| Compound | Case | Method | Remark | Result |
|---|---|---|---|---|
| supported Rh_4 cluster on Ru(0001) with a quarter-monolayer (2×2) adlayer of hcp-site O | most stable flat-lying geometry | r2SCAN+rVV10 | the slab's magnetism may be an artefact | smallest Rh-Rh separation within the cluster 2.55 Å; closest contact with a surface Ru atom 2.50 Å; Σq_Bader over the cluster atoms -0.09 e; net spin magnetisation of the cluster by Hirshfeld partitioning 2.0 μB; E_adh (vs. isolated cluster at its as-adsorbed geometry, positive if bound) 11.45 eV |
| Rh_3 cluster on the clean Ti-terminated TiN(111) surface | most stable flat-lying geometry | PBEsol | includes a change of the slab's own moment; the slab's magnetism may be an artefact | smallest Rh-Rh separation within the cluster 2.86 Å; closest contact with a surface Ti atom 2.35 Å; Σq_Bader over the cluster atoms -2.86 e; net spin magnetisation of the cluster by Hirshfeld partitioning 0.0 μB; E_adh (vs. isolated cluster at its as-adsorbed geometry, positive if bound) 17.54 eV |
| Rh2 cluster adsorbed on the bare theta-TaN(0001) surface with Ta termination | most stable flat-lying geometry | PBEsol | - | smallest Rh-Rh separation within the cluster 2.96 Å; closest contact with a surface Ta atom 2.47 Å; Σq_Bader over the cluster atoms -1.56 e; net spin magnetisation of the cluster by Hirshfeld partitioning 0.0 μB; E_adh (vs. isolated cluster at its as-adsorbed geometry, positive if bound) 13.00 eV |
| a 6-atom Rh cluster on bare TiC(100) | lowest heaped or upright form | r2SCAN+rVV10 | - | smallest Rh-Rh separation within the cluster 2.50 Å; closest contact with a surface C atom 1.91 Å; Σq_Bader over the cluster atoms -0.85 e; net spin magnetisation of the cluster by Hirshfeld partitioning 4.7 μB; E_adh (vs. isolated cluster at its as-adsorbed geometry, positive if bound) 14.31 eV |
| Rh_6 cluster adsorbed on Ti(0001) | most stable flat-lying geometry | PBEsol | the program warned about an electronic state; the slab's magnetism may be an artefact | smallest Rh-Rh separation within the cluster 2.75 Å; closest contact with a surface Ti atom 2.36 Å; net spin magnetisation of the cluster by Hirshfeld partitioning 0.0 μB; E_adh (vs. isolated cluster at its as-adsorbed geometry, positive if bound) 33.62 eV |
| Rh2 supported on H-capped Si(110), with a single H atom per top-layer Si atom | putative global minimum, including any reaction with the surface | r2SCAN+rVV10 | it reacts with the surface, and a lower structure may well be missing | smallest Rh-Rh separation within the cluster 2.75 Å; closest contact with a surface H atom 1.62 Å; net spin magnetisation of the cluster by Hirshfeld partitioning 0.0 μB; E_adh (vs. isolated cluster at its as-adsorbed geometry, positive if bound) 7.71 eV |
| 6-atom Rh cluster on bare β-Mo2N(001) | energetically best mounded or standing shape | PBEsol | - | smallest Rh-Rh separation within the cluster 2.45 Å; closest contact with a surface N atom 1.95 Å; Σq_Bader over the cluster atoms -2.13 e; net spin magnetisation of the cluster by Hirshfeld partitioning 0.0 μB; E_adh (vs. isolated cluster at its as-adsorbed geometry, positive if bound) 20.58 eV |
| Rh_6 cluster adsorbed on Mo(110) | most stable flat-lying geometry | r2SCAN+rVV10 | - | smallest Rh-Rh separation within the cluster 2.76 Å; closest contact with a surface Mo atom 2.42 Å; Σq_Bader over the cluster atoms -3.61 e; net spin magnetisation of the cluster by Hirshfeld partitioning 0.0 μB; E_adh (vs. isolated cluster at its as-adsorbed geometry, positive if bound) 29.68 eV |
| Rh_5 cluster supported on bare rutile TiO2(110) | most stable flat-lying geometry | r2SCAN+rVV10 | depends on the slab's thickness | smallest Rh-Rh separation within the cluster 2.45 Å; closest contact with a surface O atom 1.99 Å; Σq_Bader over the cluster atoms 0.91 e; net spin magnetisation of the cluster by Hirshfeld partitioning 2.7 μB; E_adh (vs. isolated cluster at its as-adsorbed geometry, positive if bound) 7.13 eV |
| Rh5/MoS2 monolayer, freestanding, with 1 in 16 top S atoms vacant | energetically best mounded or standing shape | r2SCAN+rVV10 | - | smallest Rh-Rh separation within the cluster 2.41 Å; closest contact with a surface S atom 2.21 Å; Σq_Bader over the cluster atoms 0.26 e; net spin magnetisation of the cluster by Hirshfeld partitioning 2.5 μB; E_adh (vs. isolated cluster at its as-adsorbed geometry, positive if bound) 9.07 eV |
| Rh_2/TaC(100) (clean surface) | most stable flat-lying geometry | r2SCAN+rVV10 | - | smallest Rh-Rh separation within the cluster 2.66 Å; closest contact with a surface C atom 1.89 Å; Σq_Bader over the cluster atoms -0.82 e; net spin magnetisation of the cluster by Hirshfeld partitioning 0.0 μB; E_adh (vs. isolated cluster at its as-adsorbed geometry, positive if bound) 8.16 eV |
| Rh_3 cluster adsorbed on Ag(111) | energetically best mounded or standing shape | r2SCAN+rVV10 | - | smallest Rh-Rh separation within the cluster 2.38 Å; closest contact with a surface Ag atom 2.67 Å; Σq_Bader over the cluster atoms -0.10 e; net spin magnetisation of the cluster by Hirshfeld partitioning 4.3 μB; E_adh (vs. isolated cluster at its as-adsorbed geometry, positive if bound) 4.06 eV |
| a 5-atom Rh cluster on monolayer MoTe2 | lowest flat-lying form | r2SCAN+rVV10 | the flat form isn't level | smallest Rh-Rh separation within the cluster 2.40 Å; closest contact with a surface Te atom 2.44 Å; Σq_Bader over the cluster atoms -0.87 e; net spin magnetisation of the cluster by Hirshfeld partitioning 2.8 μB; E_adh (vs. isolated cluster at its as-adsorbed geometry, positive if bound) 8.46 eV |
| supported Rh_4 cluster on bare α-Al2O3(0001) | energetically best mounded or standing shape | r2SCAN+rVV10 | - | smallest Rh-Rh separation within the cluster 2.44 Å; closest contact with a surface O atom 2.19 Å; Σq_Bader over the cluster atoms -0.11 e; net spin magnetisation of the cluster by Hirshfeld partitioning 5.7 μB; E_adh (vs. isolated cluster at its as-adsorbed geometry, positive if bound) 4.58 eV |
| Rh_6 cluster adsorbed on Cu(100) | energetically best mounded or standing shape | r2SCAN+rVV10 | the program warned about an electronic state | smallest Rh-Rh separation within the cluster 2.45 Å; closest contact with a surface Cu atom 2.48 Å; Σq_Bader over the cluster atoms -0.74 e; net spin magnetisation of the cluster by Hirshfeld partitioning 5.8 μB; E_adh (vs. isolated cluster at its as-adsorbed geometry, positive if bound) 13.37 eV |
| 4-atom Rh nanocluster on ML h-BN | energetically best mounded or standing shape | r2SCAN+rVV10 | - | smallest Rh-Rh separation within the cluster 2.42 Å; closest contact with a surface N atom 2.20 Å; Σq_Bader over the cluster atoms 0.15 e; net spin magnetisation of the cluster by Hirshfeld partitioning 2.0 μB; E_adh (vs. isolated cluster at its as-adsorbed geometry, positive if bound) 1.98 eV |